Calculated properties

crystal	symmetry	system	functional	remark	result
LaPtSi	I41md	(001) biaxial strain, ε = -1%	SCAN+rVV10	-	volume 21.5 Å³/atom
ZnYAl4	P-3m1	-	PET-OMat-S (machine-learned potential)	without LO-TO splitting	highest zone-center phonon 408 cm-1
TiAu5	Cmmm	at p = 15 GPa	CHGNet 0.3.0 (machine-learned potential)	-	volume 16.2 Å³/atom
Pd2RhAl3	P-3m1	-	DFT (r2SCAN)	-	bulk modulus 185 GPa
GaIn4P2As3	Imm2	(001) biaxial strain, ε = +2%	DFT (r2SCAN)	-	longest distance from Ga to its first shell of neighbours 2.512 Å; strain normal to the (001) plane -2.113 %
AgRb2GaF6	P-3m1	-	PET-MAD-S 1.6 (machine-learned potential)	-	elastic constant C44 3.86 GPa; Poisson's ratio (Hill average) 0.299; longitudinal speed of sound in a polycrystal 2.881 km/s; transverse speed of sound in a polycrystal 1.544 km/s; elastic Debye temperature 194.1 K
Ti3C2	P-3m1	in the Zr3C2 lattice	vdW-DF3-opt2	doubtful: a control may not isolate what it is meant to, or may not be quite as described	density of states within about 0.2 eV of the Fermi level 0.688 states/eV per atom
InAl5P6	R3	-	GFN1-xTB (tight binding)	-	elastic constant C44 26.93 GPa; Poisson's ratio (Hill average) 0.294; Vickers hardness (empirical estimate) 4.992 GPa; longitudinal speed of sound in a polycrystal 6.471 km/s; transverse speed of sound in a polycrystal 3.497 km/s; elastic Debye temperature 412.9 K
HfRu2Al	R-3m	-	AM05	-	calculated band gap 0.00 eV
KCaBr3	Cmcm	(001) biaxial strain, ε = -2.25%	DFT (r2SCAN)	without LO-TO splitting	highest zone-center phonon 223 cm-1
ZrTi2B6	R-3m	-	DFT (PBEsol)	-	volume 9.0 Å³/atom
MgCd4Se5	R3m	-	HISS	-	calculated smallest direct gap 2.150 eV; hole mass (harmonic mean over directions) 0.366 m_e; shear modulus (Hill average) 17.73 GPa; Young's modulus (Hill average) 47.93 GPa; elastic constant C11 82.93 GPa; elastic constant C12 41.98 GPa
CsAgCaTe2	I-4m2	-	mBEEF	-	volume 39.2 Å³/atom
Si4Ge3C	P-43m	-	HSE12s	doubtful	calculated band gap 0.21 eV
zinc-blende SiGe	-	-	PET-OMAD-S (machine-learned potential)	-	mean lattice thermal conductivity at 300 K 103.6 W/(m K); mean lattice thermal conductivity at 300 K with a single isotope of each element 140.2 W/(m K)
Al3Te2Se	C2/m	-	AM05	doubtful: it includes the strain energy of another functional's geometry	energy of mixing from AlTe and AlSe in the Fm-3m structure 14.60 meV/atom
K2TeO4	I4/mmm	-	r2SCAN+rVV10	-	calculated smallest direct gap 2.625 eV
NaLuPoTe	R3m	1 + 1 superlattice	WC	-	electron effective mass 0.43 m_e
Ti4Pt4Si3Ge	P-43m	-	mBEEF	-	hole mass (harmonic mean over directions) 0.697 m_e; energy of mixing from TiPtGe and TiPtSi in the F-43m structure -0.357 meV/atom
Be2CdPbSe4	I-4	-	HISS	-	calculated smallest direct gap 2.456 eV; hole mass (harmonic mean over directions) 0.487 m_e; elastic constant C11 95.73 GPa; elastic constant C12 50.57 GPa; elastic constant C13 49.82 GPa; elastic constant C33 52.88 GPa
W3MoRu2	P4/mmm	-	hybrid DFT (HSE06)	-	density of states within about 0.2 eV of the Fermi level 0.799 states/eV per atom
ilmenite-type ZnSnO3	R-3	+2.4% uniaxial strain along [0001]	rigid-ion Morse (force field)	without LO-TO splitting	highest zone-center phonon 741 cm-1
CsInO2	R-3m	-	DFT (PBEsol)	-	bulk modulus 93 GPa
RaPdCl6	R-3m	-	LAK	-	hole mass (harmonic mean over directions) 1.567 m_e
CsAcTeSe	R3m	+1% uniaxial deformation along [11-20]	r2SCAN+D4	without LO-TO splitting	highest zone-center phonon 132 cm-1
CaGaAlS4	Cmcm	-	PET-OMat-S (machine-learned potential)	-	shear modulus (Hill average) 13.30 GPa; Young's modulus (Hill average) 36.87 GPa; Poisson's ratio (Hill average) 0.386; longitudinal speed of sound in a polycrystal 5.155 km/s; transverse speed of sound in a polycrystal 2.220 km/s; elastic Debye temperature 261.4 K
HfZr2TiO8	Cmm2	-	DFT (r2SCAN)	-	shear modulus (Hill average) 106.6 GPa; Young's modulus (Hill average) 275.9 GPa; Poisson's ratio (Hill average) 0.294; longitudinal speed of sound in a polycrystal 7.723 km/s; transverse speed of sound in a polycrystal 4.174 km/s
AuLiCu2	P4/mmm	-	PET-OMAD-S (machine-learned potential)	-	bulk modulus 111 GPa
MgSnO2	I4mm	ε_biax = +1% in the (100) plane, all other strains zero	DFT-LDA	-	lowest optical phonon at the zone centre (negative if imaginary) 220.0 cm⁻¹
Hg3ZnS3Te	R3m	-	optPBE-vdW	-	volume 27.8 Å³/atom
Sr4Ga2Al	R-3m	-	DFT (r2SCAN)	-	resistivity at 300 K 83.1 μΩ cm
SrIn4AgPd2	Immm	-	DFT (PBEsol)	-	volume 21.8 Å³/atom